When the gas-phase ion-pair formation e⁻ + ZnCl(NEtMe) → Zn(NEtMe)⁺ + Cl⁻ + e⁻ is calculated with ωB97M-V//ωB97X-D3(BJ) (remark: not checked against measurements), the thermochemical threshold energy at 0 K is 8.25 eV.
We ran r²SCAN on an O atom (bonded to 1 Ga and 3 Zn; 3.55 Å from the defect) at an O vacancy (charge 0; the missing O was bonded to 1 In, 1 Ga and 1 Zn; nearest metals In at 1.6 Å, Ga at 1.6 Å, Zn at 2.7 Å, Zn at 3.1 Å and Ga at 3.4 Å) in amorphous InGaZnO4 (remark: such values missed their lab check; a learned potential made the glass) and found that its quadrupole coupling C_Q of ¹⁷O is 1.61 MHz and its field-gradient asymmetry η is 0.62.
When the bimolecular gas-phase abstraction step OH + SiH2(CH3)2 → H2O + SiH(CH3)2 is calculated with transition-state theory with Eckart tunneling on r2SCAN-D4//ωB97X-D3(BJ) (remark: overstated, as the saddle lies below the reactants), the log10 of the rate constant in cm³ molecule⁻¹ s⁻¹ (100 °C, high-pressure limit) is -10.5, the log10 of the rate constant in cm³ molecule⁻¹ s⁻¹ (200 °C, high-pressure limit) is -10.7, the log10 of the rate constant in cm³ molecule⁻¹ s⁻¹ (300 °C, high-pressure limit) is -10.7 and the log10 of the rate constant in cm³ molecule⁻¹ s⁻¹ (400 °C, high-pressure limit) is -10.8.
When gaseous InMe(NH3) (name: ammine(methyl)indium) is calculated with binary-encounter-Bethe (BEB) theory on Hartree-Fock orbitals with an ωB97M-V threshold (remark: not checked against measurements), the peak total electron-impact ionization cross section is 11.2 Å² and the electron energy at the peak of the ionization cross section is 68 eV.
We ran RPBE//r2SCAN+rVV10 on the removal of one surface atom as ZrCl4(g) on Cl-substituted m-ZrO2(-111), initially bare, with 1.5 O per nm² removed and 2 Cl added for each (A = 1.33 nm² per surface cell) (remark: not checked against measurements; an upper bound) and found that its removal energy (at the easiest site found, with any ligands taken from the surface) is 4.37 eV.
We ran PBEsol on rescaled r2SCAN geometries on a freestanding 0.75 nm thick membrane with (110) surface orientation, made of cobalt disilicide (space group Fm-3m) (4-layer slab at 300 K, current in the [001] direction) (remark: not checked against measurements) and found that its ballistic conductance per width is 6.51 G₀/nm, its ballistic conductance per cross-sectional area is 0.672 ×10¹⁵ S/m², its ratio to the bulk's ballistic conductance per area is 0.834 and its ratio to the bulk's conductivity (at the same constant relaxation time) is 0.466.
We ran one-shot HSE06 on r2SCAN+rVV10 orbitals and geometries on a vacuum-separated Hf0.5Zr0.5O2 (010) slab containing 8 cation planes and constructed from the non-centrosymmetric orthorhombic structure (space group Pca2_1) (polar along c, Hf and Zr ordered in alternate layers, after adsorption of 2 H2O on each face of the 27 Å² cell) (remark: this method missed its lab check; sensitive to the arrangement of H; the k-mesh can miss a band edge) and found that its ionisation energy (from the bulk band edge, mean of both faces) is 7.74 eV.
When vapor-phase SnCl3(NC4H8) splitting into neutral SnCl3 and NC4H8 fragments (ligand: pyrrolidino) is calculated with PBE0-D3(BJ)//ωB97X-D3(BJ) (remark: not checked against measurements), the bond dissociation energy at 0 K is 2.30 eV.
We ran PBE0-D3(BJ)/SMD//B3LYP-D4 on the aqueous cleavage of the Si-O bond of SiF3-OB(OH)3⁻ (a cluster model of borosilicate glass) by water (neat H₂O, associative path, 3 added explicit H₂O) (remark: this method missed its lab check; no saddle was found, so a constrained structure stands in for it) and found that its Gibbs energy of the fourth transition state relative to the separated reactants (Si-O breaks, 25 °C) is 20.2 kJ/mol.
We ran DLPNO-CCSD(T)/CBS//B3LYP-D4 plus ωB97M-V/SMD solvation on the aqueous cleavage of the Si-Ge bond of SiH(OH)2-GeH3 (a cluster model of SiGe) by HF (3 further explicit waters, etchant at 1 mol/L, associative path) (remark: this method missed its lab check; ωB97M-V's barriers for Ge and SiGe are far above those from measured etch rates) and found that its Gibbs energy barrier at 25 °C (largest rise from the reactants or any minimum reached first) is 65.8 kJ/mol and its log10 of the Eyring rate per bond in s⁻¹ (25 °C, 1 mol/L of etchant) is 1.3.
We ran CCSD(T)//ωB97X-D3(BJ) on the gas-phase dissociative ionization e⁻ + GeCl(OEt) → Ge(OEt)⁺ + Cl + 2 e⁻ (remark: not checked against measurements) and found that its thermochemical threshold energy at 0 K is 10.64 eV.
When gaseous B2H6 (name: diborane) is calculated with PBE0-D3(BJ)//ωB97X-D3(BJ), the vertical ionization energy is 11.72 eV and the adiabatic ionization energy is 10.85 eV.
When the perovskite phase of LaErO3 (stress-free Pnma structure) is calculated with r2SCAN+rVV10 (remark: not checked against measurements), the effective coordination number of Er is 6, the largest displacement of Er from its ideal site is 0.00 Å and the largest displacement of O from its ideal site is 0.79 Å.
We ran r2SCAN+rVV10//rev-vdW-DF2 on adsorbed MoO2(HCl)N on β-phase Mo2N(001) with a mixed Mo–N termination (remark: the same calculation in rev-vdW-DF2 missed its lab check; some starts fell apart, so it may be short-lived) and found that its formation energy (against Mo(s), HCl(g), NH3(g), H2O(g) and H2(g)) is -2.42 eV.
When the surface reaction Al(CH3CH(CH2)CH3)3Br(ads) → Al(CH3CH(CH2)CH3)2Br(ads) + CH3CH(CH2)CH3(ads) on aluminum-terminated Al3Ta(110) is calculated with optB88-vdW//rev-vdW-DF2 (remark: this method puts whole depositions too far uphill), the reaction energy (each species adsorbed separately) is -0.39 eV.
When an O atom (of a hydroxyl; neighbours Ga at 1.97 Å (which has 4 O), Zn at 1.97 Å (4 O), In at 2.33 Å (6 O); H at 0.977 Å; 0.98 Å from the defect) at interstitial H (charge -1; as a hydroxyl; nearest metals Ga at 2.4 Å, Zn at 2.5 Å, Ga at 2.8 Å, Ga at 2.9 Å and In at 3.0 Å) in amorphous oxide with a metal composition of In:Ga:Zn = 4:2:3 is calculated with r²SCAN (remark: not checked against measurements; a learned potential made the glass; it may ionize in a larger cell; metals trap two of the electrons, and in HSE06 such forms are almost never as stable as charge +1; includes a lasting rearrangement of the glass; without the cell's charged background, about 0.2 eV higher per unit of positive charge; with the core hole its sign may differ), the initial-state O 1s binding-energy shift (relative to its element's mean in the defect-free film) is 0.49 eV and the initial-state O 1s binding-energy shift (relative to the same atom without the defect) is 0.33 eV.